LaAuSO2 (space group P2_1, No. 4) by DFT (r2SCAN) → low-frequency dielectric constant 12
GaPOS3 (space group P1, No. 1), -2.4% [001] uniaxial strain by DFT (r2SCAN) → low-frequency dielectric constant 7